Q: What does r²SCAN with HSE06 band edges give for Ge on B's site in PrBO3 (Pnma) (remark: further charges may be stable)?
A: The emission linewidth at room temperature for hole capture by the -1 charge state is 0.75 eV.